Calculated properties

crystal	space group	method	result
Ca5Si2P	I4/mcm	DFT-r2SCAN	shear modulus μ 33.8 GPa; E-modulus 81.4 GPa; transverse contraction ratio 0.20; D_calc 2.32 g/cm³; modulus of hydrostatic compression 45.0 GPa; universal anisotropy index A^U 0.27
Mn2Ge	Pnma	DFT-r2SCAN	magnetization M 0.00 μ_B/atom
Rb4OsO4 (rubidium osmium oxide)	I4/m	r²SCAN shifted to the HSE06 gap	theoretical onset–gap separation (E_onset − E_gap) 0.62 eV; photon energy hν at the 10 per micron onset of direct absorption 2.97 eV; direct-transition absorption coefficient α(589 nm) 0.00 per μm; η_max of an ideal 0.5 μm thick solar cell (direct transitions only) 2.8 %
GaInZnSeS3	P1	DFT-r2SCAN	electron DOS effective mass 0.22 m0; effective density of states for electrons at T = 300 K 2.6e+18 per cm³; splitting between the lowest and second-lowest conduction bands 1.35 eV; effective mass (holes) 1.0 m0; m*_DOS,h 2.1 m0; effective density of states in the valence band at 300 K 7.4e+19 per cm³
RbCdSnBr6	P-31c	r²SCAN+rVV10	electric field gradient (EFG) V_zz at rubidium nuclei -1.43 ×10²¹ V/m²; EFG asymmetry (Rb) 0.02; magnitude of C_Q(Rb) 4.61 MHz; highest zero-field quadrupole resonance frequency of the Rb nuclei 2.31 MHz; electric field gradient (EFG) V_zz at cadmium nuclei -0.21 ×10²¹ V/m²; EFG asymmetry (Cd) 0.03
KTlHfCl6	P-31c	r²SCAN+rVV10	Cl 3p orbital occupancy per atom 5.5; DOS-weighted average of E − E_VBM over occupied Cl 3p states -1.93 eV
intermetallic TiPd12In3	P4/mmm	DFT-r2SCAN	partial DOS of Ti 3d states at E_F per eV and Ti atom 0.65; partial DOS of Pd 4d states at E_F per eV and Pd atom 0.57; partial DOS of In 5s states at E_F per eV and In atom 0.16; partial DOS of In 5p states at E_F per eV and In atom 0.14
intermetallic Ca3PdAu2Sn3	P-62m	DFT-r2SCAN	Pd 4d orbital occupancy per atom 9.4; occupied Pd 4d band center relative to the Fermi level -3.44 eV; Au 5d orbital occupancy per atom 9.8; occupied Au 5d band center relative to the Fermi level -4.92 eV; Sn 5s orbital occupancy per atom 1.6; occupied Sn 5s band center relative to the Fermi level -7.30 eV
LiSrTa2O7H	Ama2	DFT-r2SCAN	energy above the hull (EAH) 19 meV/atom; cohesive energy per atom 6.33 eV atom⁻¹; D_calc 6.56 g/cm³; formation enthalpy with spin-orbit coupling -2.870 eV atom⁻¹
AlCu2Se2S	Cc	DFT-r2SCAN	NN Al–S separation 2.30 Å; NN Cu–S separation 2.30 Å; NN Cu–Se separation 2.37 Å
PbGaSbO6	P-31c	r²SCAN shifted to the HSE06 gap	refractive index n (λ → ∞) 2.21; high-frequency dielectric constant 4.90; refractive index at a wavelength of 589 nm 2.34; Δn (long-wavelength limit) 0.014; Δn at 589 nm 0.179; photon energy hν at the 1 per micron onset of direct absorption 1.55 eV
intermetallic La2Sc3Pt4	P21/c	DFT-r2SCAN	volume per atom 22.0 Å3/atom